Simulation summary

Within r2SCAN meta-GGA, a tetragonal SrCuO2(201) slab is found to have a surface energy γ of 1.1 J/m².
Within r2SCAN+rVV10, a half-Heusler LiMgP(110) slab in F-43m is found to have a surface energy γ of 0.9 J/m².
Within r2SCAN meta-GGA, the (0001) face of zirconium indium carbide Zr4InC3 in P63/mmc is found to have a surface energy γ of 1.8 J/m².
Within r2SCAN meta-GGA, a hexagonal InN(20-21) slab is found to have a surface energy γ of 1.7 J/m².